Computed values

- γ-Ti3Na2Cl8: r²SCAN hole eff. mass (directional harmonic avg.) 7.083 m_e
- TiLi4O4 (Cmcm, no. 63), [001] axis strained uniaxially by +0.5%: PBE+U (remark: doubtful) hole eff. mass (directional harmonic avg.) 2.071 m_e
- YInSi2O7 (C2): r²SCAN hole eff. mass (directional harmonic avg.) 2.523 m_e
- SnTiBa2O6 (P4/mmm, no. 123), (110) plane strained biaxially by -3%: PBE hole eff. mass (directional harmonic avg.) 1.134 m_e, half-trace of the in-plane stress tensor (compression negative) -10.82 GPa